Simulation summary

- Ca2LaRh (space group Pnma), (031) surface: r2SCAN surface energy 0.58 J/m2
- AuLi6(100) surface (space group Cmcm): r2SCAN surface energy 0.51 J/m2